Computed values

Formula; Symmetry; System; Functional; Remark; Reduction in lattice thermal conductivity at room temperature [%]; Defect contribution to the thermal resistivity at room temperature [m K/kW]
3C-SiC; F-43m; interstitial Cu, charge +1, no free-carrier scattering, 1e20 defects/cm³; HSE06 (partly with r2SCAN force constants) + T-matrix and Boltzmann transport; "the same calculation in r2SCAN missed its lab check on dopants that give free carriers; the defect's scattering is probably a little low; may not be converged in the phonon mesh"; 58; 2.5